With DFT-r2SCAN, we obtain for a neutral titanium antisite on the chromium site in titanium chromium nitride (Ti₃CrN₄) (R3̄m) (relative to the pure elements, supercell of 32 atoms) a formation energy of -2.10 eV.
Calculations on the (100) surface plane of MgPt₂Ni intermetallic (I4/mmm) (film thickness 3.9 Å) with DFT-r2SCAN yield a largest spin moment on one atom of 0.823 μB.
Calculations on the (112̄0) surface plane of zirconium chromium aluminum carbide (ZrCrAlC) (P6̄m2) (film thickness 4.6 Å) with DFT-PBEsol yield a net magnetic moment of 0.00 μB/atom.
With AM05, we obtain for ScNiAl₄ intermetallic (P2₁/m) a computed band gap of 0.00 eV.
With DFT-PBEsol, we obtain for hafnium molybdenum germanide (Hf₂Mo₃Ge₄) (P2₁/c) a formation energy of -0.46 eV/atom.
With PBEsol0, we obtain for a neutral vacant indium site (site 4 of 5) in indium aluminum nitride (In₅AlN₆) (P3m1) (36-atom supercell) a net spin moment of the cell of 3 μB and a largest spin moment on one atom of 0.593 μB.
Calculations on a substitutional tantalum impurity at the zirconium site in Rb₂ZrCl₄Br₂ (I4/m) (1 out of 4) with DFT-PBEsol yield a net spin moment of the cell of 1 μB and a largest spin moment on one atom of 0.648 μB.
With r2SCAN+SOC, we obtain for the (110) surface plane of MgZr intermetallic (P4/nmm) (film thickness 10.8 Å) (remark: doubtful: it includes the strain energy of another functional's geometry) a surface energy of 1.40 J/m2.
With vdW-DF-C09, we obtain for lithium strontium tantalum oxide (LiSr₄Ta₃O₁₂) (Im3̄m) (remark: doubtful: it includes the strain energy of another functional's geometry) a formation energy of -3.29 eV/atom.
Calculations on a neutral manganese antisite on the ruthenium site in manganese ruthenium iridium germanide (MnRuIrGe) (F4̄3m) (32-atom supercell) with PBEsol+DMFT yield a largest lasting moment of a d shell in the paramagnet of 3.598 μB and a largest instantaneous moment of a d shell of 3.752 μB.
Calculations on Sr₂CaPt₇Al₂ intermetallic (R3̄m) with BEEF-vdW yield a density of states within about 0.4 eV of the Fermi level of 0.404 states/eV per atom.
With HISS, we obtain for the (110) surface plane of Ru₅Pt₄ intermetallic (I4/mmm) (film thickness 11.5 Å) a computed band gap of 0.00 eV.
Calculations on TiNbCo₂Cu intermetallic (Pmc2₁) with vdW-DF2 (remark: doubtful: it includes the strain energy of another functional's geometry) yield an energy of mixing from Ti2Co2Cu and Nb2Co2Cu in the P4/mbm structure of 4.833 meV/atom.
Calculations on the (101) surface plane of yttrium scandium arsenide (YScAs) (P4/nmm) (film thickness 7.2 Å) with DFT-r2SCAN yield a density of states within about 0.2 eV of the Fermi level of 0.991 states/eV per atom.
With MVS, we obtain for the (110) surface plane of ScAg₄ intermetallic (I4/m) (film thickness 4.6 Å) a work function of 3.95 eV.
With r2SCAN+rVV10, we obtain for the (101̄0) surface plane of palladium nickel telluride (Pd₂NiTe₆) (P3̄1m) (film thickness 6.0 Å) a density of states within about 0.2 eV of the Fermi level of 0.512 states/eV per atom.